Si–O bond-breaking reaction of the SiO₂ model cluster Si(OH)₃-OSiH₃ with HF and AcOH in water, 3 more waters included explicitly, 1 mol dm⁻³ etchant with its components already associated, proceeds associatively by r2SCAN-D4/SMD//B3LYP-D4 (remark: this method missed its lab check) -> relative Gibbs energy of the pre-reactive complex (25 °C, separated reactants as zero) 7.7 kJ/mol, G(TS1) − G(separated reactants) for Si–F formation at 25 °C 36.7 kJ/mol, ΔG for forming the first intermediate, an adduct, from the separate reactants at 25 °C 28.4 kJ/mol, G(TS3, 2 H transfers) − ΣG(isolated reactants) at 25 °C 33.7 kJ/mol, ΔG(separated reactants → adduct IM3) at 25 °C 35.6 kJ/mol, ΔGPC relative to isolated reactants (T = 25 °C) 1.9 kJ/mol
rupture of the Si–N linkage upon OH⁻ attack on Si(NH₂)F₂–NHSiH₃ (a molecular model of silicon nitride) in aqueous media, plus 3 explicit H2O, etchant conc. 1 M, proceeding associatively by r2SCAN-D4/SMD//B3LYP-D4 (remark: this method missed its lab check) -> relative Gibbs energy of the pre-reactive complex (25 °C, separated reactants as zero) 23.3 kJ/mol, ΔG‡(TS1) vs. separated reactants (Si–O formation + H transfer, 25 °C) 39.6 kJ/mol, ΔG for forming the first intermediate, an adduct, from the separate reactants at 25 °C -44.2 kJ/mol, free energy of the hydrogen-transfer transition state TS2 with respect to the isolated reactants at 25 °C -1.6 kJ/mol, ΔG(IM2) relative to isolated reactants (adduct, T = 25 °C) -0.9 kJ/mol, free energy of the third transition state (Si-N bond breaking with hydrogen transfer) with respect to the isolated reactants at 25 °C -0.5 kJ/mol
cleavage of the Ga–As bond by H₃PO₄ in water for the GaCl₂(H₂O)-AsH₂ cluster model of GaAs, 3 additional explicit water molecules, 1 M etchant, pathway in which the metal first binds the incoming group by r2SCAN-D4/SMD//B3LYP-D4 (remark: this method missed its lab check; includes the metal's uptake of water; the metal may hold too few waters) -> relative Gibbs energy of the pre-reactive complex (25 °C, separated reactants as zero) 2.8 kJ/mol, G(TS1) − G(separated reactants) for Ga–O formation at 25 °C 35.4 kJ/mol, Gibbs free energy of the first intermediate (bond intact, new non-water ligand on the metal) relative to the separated reactants at 25 °C -25.4 kJ/mol, Gibbs free energy change from the isolated reactants to the second transition state (involving 2 H transfers) at 25 °C 23.3 kJ/mol, ΔG(IM2) relative to isolated reactants (bond unbroken, new metal-bound group other than H₂O, T = 25 °C) -0.8 kJ/mol, G_rel of the 3rd TS (Ga-As bond-breaking step, T = 25 °C, zero at isolated reactants) 5.7 kJ/mol
the aqueous oxidation of the Si-H bond of Si(GeH3)2(OH)-H (a cluster model of SiGe) by HO2⁻, 3 further explicit waters, etchant at 1 mol/L, multistep oxidation by LC-ωPBE-D3(BJ)/SMD//B3LYP-D4 (remark: this method missed its lab check) -> relative Gibbs energy of the pre-reactive complex (25 °C, separated reactants as zero) -14.2 kJ/mol, G(TS1) − G(separated reactants) for Si–O formation at 25 °C 26.0 kJ/mol, free energy ΔG of the reaction intermediate referenced to infinitely separated reactants (adduct, 25 °C) 11.1 kJ/mol, TS2 free energy relative to the sum of the isolated reactants (H-O forms as Si-H and O-O break with H transfer, T = 25 °C) 80.3 kJ/mol, ΔGPC relative to isolated reactants (T = 25 °C) -436.2 kJ/mol
reaction [In(OH)₃–NH₂]⁻(aq) + HCl(aq) (In–N cleavage, cluster model of InN in alkali), 3 extra explicit H2O, [preassociated etchant] = 1 M, via initial coordination of the entering group to the metal by PBE0-D3(BJ)/SMD//B3LYP-D4 (remark: this method missed its lab check; includes the metal's uptake of water; the metal may hold too few waters) -> relative Gibbs energy of the pre-reactive complex (25 °C, separated reactants as zero) -116.8 kJ/mol, G(TS1) − G(separated reactants) for In–Cl formation at 25 °C -104.1 kJ/mol, G(intermediate) − G(separated reactants) at 25 °C (bond intact, new non-aqua ligand on the metal) -132.1 kJ/mol, ΔG(isolated reactants → transition state 2) for cleavage of the In–N bond at 25 °C -97.8 kJ/mol, ΔGPC relative to isolated reactants (T = 25 °C) -112.3 kJ/mol
aqueous-phase Si–O bond scission by HF + H₃O⁺ in the SiO₂ model cluster Si(OSiH₃)(OH)₂-OSiH₃, 3 more waters included explicitly, 1 mol dm⁻³ etchant with its components already associated, proceeds associatively by DLPNO-CCSD(T)/CBS//B3LYP-D4 plus ωB97M-V/SMD solvation (remark: this method missed its lab check) -> relative Gibbs energy of the pre-reactive complex (25 °C, separated reactants as zero) 35.5 kJ/mol, Gibbs energy change at 25 °C on going from the separated reactants to transition state 1 (Si-F formation accompanied by 3 H transfers) 78.1 kJ/mol, ΔG for forming the first intermediate, an adduct, from the separate reactants at 25 °C 20.7 kJ/mol, free energy of the hydrogen-transfer transition state TS2 with respect to the isolated reactants at 25 °C 59.4 kJ/mol, ΔG(IM2) relative to isolated reactants (adduct, T = 25 °C) 50.6 kJ/mol, Gibbs free energy change at 25 °C from the isolated reactants to the third transition state (transfer of hydrogen) 54.1 kJ/mol
the aqueous cleavage of the Sc-O bond of Sc(OH)2(H2O)-OSc(OH)2(H2O) (a cluster model of Sc2O3) by H2O2 (keeping its O-O bond), 3 further explicit waters, etchant at 1 mol/L, a path on which the metal first binds the new group by LC-ωPBE-D3(BJ)/SMD//B3LYP-D4 (remark: this method missed its lab check; includes the metal's uptake of water; the metal may hold too few waters; forms with a further bridge, which can be much lower, were left out) -> relative Gibbs energy of the pre-reactive complex (25 °C, separated reactants as zero) -54.8 kJ/mol, G(TS1) − G(separated reactants) for Sc–O formation at 25 °C -31.9 kJ/mol, Gibbs free energy of the first intermediate (bond intact, new non-water ligand on the metal) relative to the separated reactants at 25 °C -54.8 kJ/mol, free energy of the hydrogen-transfer transition state TS2 with respect to the isolated reactants at 25 °C -49.0 kJ/mol, ΔG(IM2) relative to isolated reactants (bond unbroken, new metal-bound group other than H₂O, T = 25 °C) -68.5 kJ/mol, G_rel of the 3rd TS (Sc-O bond-breaking step, T = 25 °C, zero at isolated reactants) -25.3 kJ/mol
the aqueous cleavage of the Si-N bond of Si(NH2)F2-NH2 (a cluster model of silicon nitride) by HF with H3O⁺, 3 further explicit waters, etchant at 1 mol/L, its parts already together, associative path by PBE0-D3(BJ)/SMD//B3LYP-D4 (remark: this method missed its lab check) -> relative Gibbs energy of the pre-reactive complex (25 °C, separated reactants as zero) 10.1 kJ/mol, ΔG for forming the first intermediate, an adduct, from the separate reactants at 25 °C -54.7 kJ/mol, ΔG(IM2) relative to isolated reactants (adduct, T = 25 °C) -57.4 kJ/mol, ΔG(separated reactants → adduct IM3) at 25 °C -82.8 kJ/mol, free-energy change at 25 °C on going from the isolated reactants to the third transition state (formation of the Si-O bond) -72.6 kJ/mol, ΔG(INT4) vs. separated reactants (adduct, 25 °C) -131.1 kJ/mol
cleavage of the Nb–O bond by HCl in water for the NbO(OH)₂-ONbO(OH)₂ cluster model of Nb₂O₅, 3 extra explicit H2O, [preassociated etchant] = 1 M, via initial coordination of the entering group to the metal by ωB97M-V/SMD//B3LYP-D4 (remark: this method missed its lab check; includes the metal's uptake of water; the metal may hold too few waters; forms with a further bridge, which can be much lower, were left out) -> relative Gibbs energy of the pre-reactive complex (25 °C, separated reactants as zero) -38.7 kJ/mol, G(TS1) − G(separated reactants) for Nb–Cl formation at 25 °C -11.3 kJ/mol, Gibbs free energy of the first intermediate (bond intact, new non-water ligand on the metal) relative to the separated reactants at 25 °C -56.1 kJ/mol, Gibbs free energy change from the isolated reactants to the second transition state (involving 2 H transfers) at 25 °C -1.5 kJ/mol, ΔG(IM2) relative to isolated reactants (bond unbroken, new metal-bound group other than H₂O, T = 25 °C) -31.1 kJ/mol, G_rel of the 3rd TS (Nb-O bond-breaking step, T = 25 °C, zero at isolated reactants) 2.8 kJ/mol
cleavage of the Si–N bond in the silicon nitride model cluster Si(NH₂)₂(OH)-NHSiH₃ by aqueous OH⁻ in the presence of N(CH₃)₄⁺, 3 more waters included explicitly, 1 mol dm⁻³ etchant with its components already associated, proceeds associatively by ωB97M-V/C-PCM//B3LYP-D4 (remark: this method missed its lab check) -> relative Gibbs energy of the pre-reactive complex (25 °C, separated reactants as zero) -4.5 kJ/mol, G(TS1) − G(separated reactants) for Si–O formation at 25 °C 47.4 kJ/mol, ΔG for forming the first intermediate, an adduct, from the separate reactants at 25 °C 21.2 kJ/mol, free energy of the hydrogen-transfer transition state TS2 with respect to the isolated reactants at 25 °C 55.5 kJ/mol, ΔG(IM2) relative to isolated reactants (adduct, T = 25 °C) 47.7 kJ/mol, G_rel of the 3rd TS (Si-N bond-breaking step, T = 25 °C, zero at isolated reactants) 52.0 kJ/mol
the aqueous cleavage of the Si-O bond of Si(OH)3-OSi(OH)3 (a cluster model of SiO2) by HF, 3 further explicit waters, etchant at 1 mol/L, associative path by ωB97M-V/C-PCM//B3LYP-D4 (remark: this method missed its lab check) -> relative Gibbs energy of the pre-reactive complex (25 °C, separated reactants as zero) 20.4 kJ/mol, G(TS1) − G(separated reactants) for Si–F formation at 25 °C 62.7 kJ/mol, ΔG for forming the first intermediate, an adduct, from the separate reactants at 25 °C 32.9 kJ/mol, free energy of the hydrogen-transfer transition state TS2 with respect to the isolated reactants at 25 °C 34.2 kJ/mol, ΔG(IM2) relative to isolated reactants (adduct, T = 25 °C) 27.9 kJ/mol, G_rel of the 3rd TS (Si-O bond-breaking step, T = 25 °C, zero at isolated reactants) 33.6 kJ/mol
the aqueous cleavage of the Si-O bond of Si(CH3)3-OSiH3 (a cluster model of a low-k organosilicate) by water (helped by H2PO4⁻), 3 further explicit waters, etchant at 1 mol/L, direct path with no adduct by LC-ωPBE-D3(BJ)/SMD//B3LYP-D4 (remark: this method missed its lab check) -> relative Gibbs energy of the pre-reactive complex (25 °C, separated reactants as zero) 14.7 kJ/mol, free-energy barrier from the separated reactants for forming one Si–O bond and cleaving another Si–O bond with 4 hydrogen transfers at 25 °C 126.7 kJ/mol, ΔGPC relative to isolated reactants (T = 25 °C) 28.7 kJ/mol
aqueous etch step in which acetic acid breaks the Si-O bond of the SiO₂ model cluster Si(OH)₂F-OSiH₃, plus 3 explicit H2O, etchant conc. 1 M, proceeding associatively by ωB97M-V/C-PCM//B3LYP-D4 (remark: this method missed its lab check) -> relative Gibbs energy of the pre-reactive complex (25 °C, separated reactants as zero) 14.2 kJ/mol, ΔG for forming the first intermediate, an adduct, from the separate reactants at 25 °C 55.6 kJ/mol, ΔG(IM2) relative to isolated reactants (adduct, T = 25 °C) 69.2 kJ/mol, G_rel of the 3rd TS (Si-O bond-breaking step, T = 25 °C, zero at isolated reactants) 78.3 kJ/mol, ΔGPC relative to isolated reactants (T = 25 °C) 47.8 kJ/mol
Si-H scission by NH₃ (aq., Si(SiH₃)₃-H cluster for Si), with 3 extra water molecules treated explicitly, 1 mol L⁻¹ etchant, direct pathway involving no adduct by PBE0-D3(BJ)/SMD//B3LYP-D4 (remark: this method missed its lab check) -> relative Gibbs energy of the pre-reactive complex (25 °C, separated reactants as zero) 32.3 kJ/mol, relative Gibbs free energy of TS1 (Si-N bond making, Si-H bond breaking, 25 °C, separated reactants = 0) 153.8 kJ/mol, relative Gibbs energy ΔG of the intermediate (bond cleaved, incoming group bound to the central atom, 25 °C, separated reactants as zero) 145.8 kJ/mol, ΔGPC relative to isolated reactants (T = 25 °C) 27.1 kJ/mol
aqueous cleavage of the Si-N bond of Si(OH)3-NHSiH3 (a cluster model of silicon nitride) by acetic acid, plus 3 explicit H2O, etchant conc. 1 M, proceeding associatively by ωB97M-V/C-PCM//B3LYP-D4 (remark: this method missed its lab check) -> relative Gibbs energy of the pre-reactive complex (25 °C, separated reactants as zero) 16.6 kJ/mol, G(TS1) − G(separated reactants) for Si–O formation at 25 °C 55.4 kJ/mol, free energy ΔG of the reaction intermediate referenced to infinitely separated reactants (adduct, 25 °C) 25.1 kJ/mol, ΔG(isolated reactants → transition state 2) for cleavage of the Si–N bond at 25 °C 38.2 kJ/mol, ΔGPC relative to isolated reactants (T = 25 °C) 2.9 kJ/mol
Si-Si cleavage reaction between F⁻(aq) and the SiH₂F-SiH₃ cluster model of silicon, plus 3 explicit H2O, etchant conc. 1 M, proceeding associatively by ωB97M-V/C-PCM//B3LYP-D4 (remark: this method missed its lab check) -> relative Gibbs energy of the pre-reactive complex (25 °C, separated reactants as zero) 30.1 kJ/mol, ΔG for forming the first intermediate, an adduct, from the separate reactants at 25 °C -6.6 kJ/mol, G(TS2) − G(separated reactants) for the Si–Si bond-breaking step at 25 °C 47.4 kJ/mol, ΔG(separated reactants → Int2) at 25 °C, with the bond cleaved and a new substituent on the central atom 39.3 kJ/mol, G(Int3) − G(separated reactants) at 25 °C (Int3: bond cleaved, new group on the centre) 34.2 kJ/mol, G_rel of the 4th TS (2 hydrogen transfers, 25 °C, zero at separated reactants) 41.1 kJ/mol
the aqueous cleavage of the Si-N bond of Si(NH2)2(OH)-N(SiH3)2 (a cluster model of silicon nitride) by HF with H3O⁺, 3 further explicit waters, etchant at 1 mol/L, its parts already together, associative path by r2SCAN-D4/SMD//B3LYP-D4 (remark: this method missed its lab check) -> relative Gibbs energy of the pre-reactive complex (25 °C, separated reactants as zero) -19.9 kJ/mol, ΔG‡(TS1) vs. separated reactants (Si–F formation + H transfer, 25 °C) -11.9 kJ/mol, ΔG for forming the first intermediate, an adduct, from the separate reactants at 25 °C -48.7 kJ/mol, Gibbs free energy change from the isolated reactants to the second transition state (involving 2 H transfers) at 25 °C -51.8 kJ/mol, ΔG(IM2) relative to isolated reactants (adduct, T = 25 °C) -94.8 kJ/mol, free-energy change at 25 °C on going from the isolated reactants to the third transition state (formation of the Si-O bond) -71.3 kJ/mol
wet chemical oxidation of the Si-Si bond in silicon (cluster model SiHF₂-SiH₃) by aqueous HO₂⁻, stepwise oxidative pathway, 1 M etchant, 3 added explicit waters by ωB97M-V/C-PCM//B3LYP-D4 (remark: this method missed its lab check) -> relative Gibbs energy of the pre-reactive complex (25 °C, separated reactants as zero) 14.9 kJ/mol, ΔG for forming the first intermediate, an adduct, from the separate reactants at 25 °C -1.2 kJ/mol, Gibbs energy of the second transition state relative to the separated reactants (Si-O forms and Si-O breaks, 25 °C) 14.5 kJ/mol, Gibbs energy of the second intermediate relative to the separated reactants (with the bond whole, 25 °C) -5.3 kJ/mol, ΔG(separated reactants → adduct IM3) at 25 °C -58.5 kJ/mol, Gibbs energy of the fourth transition state relative to the separated reactants (Si-O forms, Si-Si breaks and O-O breaks, 25 °C) -18.7 kJ/mol
aqueous-phase Si–H bond scission by HF in the native silicon oxide model cluster Si(OSiH₃)₂(SiH₃)-H, plus 3 explicit H2O, etchant conc. 1 M, proceeding associatively by ωB97M-V/C-PCM//B3LYP-D4 (remark: this method missed its lab check) -> relative Gibbs energy of the pre-reactive complex (25 °C, separated reactants as zero) 38.8 kJ/mol, Gibbs energy change at 25 °C on going from the separated reactants to transition state 1 (Si-F formation accompanied by 2 H transfers) 62.6 kJ/mol, free energy ΔG of the reaction intermediate referenced to infinitely separated reactants (adduct, 25 °C) 57.8 kJ/mol, G(TS2) − G(separated reactants) for the Si–H bond-breaking and H-transfer step at 25 °C 85.1 kJ/mol, ΔGPC relative to isolated reactants (T = 25 °C) -74.8 kJ/mol
the aqueous cleavage of the Si-Cl bond of Si(SiH3)3-Cl (a cluster model of silicon after a halogen's etch) by acid hydrolysis with H3O⁺, 3 further explicit waters, etchant at 1 mol/L, associative path by PBE0-D3(BJ)/SMD//B3LYP-D4 (remark: this method missed its lab check; probably too high, as the hydronium must stay beside the bond) -> relative Gibbs energy of the pre-reactive complex (25 °C, separated reactants as zero) 31.6 kJ/mol, free energy ΔG of the reaction intermediate referenced to infinitely separated reactants (adduct, 25 °C) 65.2 kJ/mol, ΔG_TS2 (Si-Cl breaking + H transfer, T = 25 °C, relative to the free reactants) 79.7 kJ/mol, ΔGPC relative to isolated reactants (T = 25 °C) 56.0 kJ/mol
the aqueous oxidation of the Si-Si bond of Si(OH)F-Si on an edge of a ten-atom cage cut from silicon and capped with H, as on a (100) face (a cluster model of silicon) by H2O2, 3 further explicit waters, etchant at 1 mol/L, multistep oxidation by ωB97M-V/C-PCM//B3LYP-D4 (remark: this method missed its lab check) -> relative Gibbs energy of the pre-reactive complex (25 °C, separated reactants as zero) 28.8 kJ/mol, free energy ΔG of the reaction intermediate referenced to infinitely separated reactants (adduct, 25 °C) 53.0 kJ/mol, Gibbs free energy of TS2 (Si–O formation, Si–Si and O–O cleavage, H transfer) relative to the separated reactants at 25 °C 76.9 kJ/mol, ΔGPC relative to isolated reactants (T = 25 °C) -507.1 kJ/mol
aqueous cleavage of the B-O bond of B(OH)2-OSi(OH)3 (a cluster model of borosilicate glass) by OH⁻ with N(CH3)4⁺, 3 more waters included explicitly, 1 mol dm⁻³ etchant with its components already associated, proceeds associatively by PBE0-D3(BJ)/SMD//B3LYP-D4 (remark: this method missed its lab check) -> relative Gibbs energy of the pre-reactive complex (25 °C, separated reactants as zero) -33.9 kJ/mol, ΔG‡(TS1) vs. separated reactants (B–O formation + H transfer, 25 °C) 4.3 kJ/mol, free energy ΔG of the reaction intermediate referenced to infinitely separated reactants (adduct, 25 °C) -31.0 kJ/mol, ΔG(isolated reactants → transition state 2) for cleavage of the B–O bond at 25 °C 6.4 kJ/mol, ΔGPC relative to isolated reactants (T = 25 °C) -35.3 kJ/mol
the aqueous cleavage of the Si-O bond of Si(OH)3-OSi(OH)3 (a cluster model of SiO2) by H2F3⁻, 3 further explicit waters, etchant at 1 mol/L, associative path by ωB97M-V/SMD//B3LYP-D4 (remark: this method missed its lab check) -> relative Gibbs energy of the pre-reactive complex (25 °C, separated reactants as zero) -3.8 kJ/mol, G(TS1) − G(separated reactants) for Si–F formation at 25 °C 29.8 kJ/mol, free energy ΔG of the reaction intermediate referenced to infinitely separated reactants (adduct, 25 °C) 17.8 kJ/mol, ΔG_TS2 (Si-O breaking + H transfer, T = 25 °C, relative to the free reactants) 32.0 kJ/mol, ΔGPC relative to isolated reactants (T = 25 °C) -16.1 kJ/mol
aqueous-phase Si–Br bond breaking by F⁻ attack on a SiH₂(SiH₃)–Br cluster representing silicon after halogen etching, plus 3 explicit H2O, etchant conc. 1 M, proceeding associatively by ωB97M-V/SMD//B3LYP-D4 (remark: this method missed its lab check) -> relative Gibbs energy of the pre-reactive complex (25 °C, separated reactants as zero) 30.5 kJ/mol, free energy ΔG of the reaction intermediate referenced to infinitely separated reactants (adduct, 25 °C) -35.4 kJ/mol, ΔGPC relative to isolated reactants (T = 25 °C) -52.5 kJ/mol